DFT results

r2SCAN gives an O atom (bonded to 1 In and 2 Ga; 3.12 Å from the defect) at interstitial H (charge -1; as H on metal; nearest metals In at 1.8 Å, Zn at 2.0 Å, Ga at 2.9 Å, Ga at 3.0 Å and Ga at 3.2 Å) in non-crystalline InGaZnO$_{4}$ (remark: such values missed their lab check; a learned potential made the glass; usually not the lowest form at this charge; includes a lasting rearrangement of the glass) a C_Q(¹⁷O) of 5.88 MHz and an electric field gradient asymmetry parameter of 0.65.